a free-standing (101) film of 5 cation layers cut from tetragonal (P42/nmc) HfO2, indexed on a 3.6 × 3.6 × 5.2 Å cell, with 3 H2O taken up on each face per 45 Å² cell / r²SCAN+rVV10 (remark: this method missed its lab check; it may have no barrier to the lower form; only metastable) / specific surface energy (mean of both faces, relative to the crystal and free H2O at 0 K) 0.03 J/m2 / [E(slab + n H2O) − E(bare slab) − n E(H2O)]/n -1.419 eV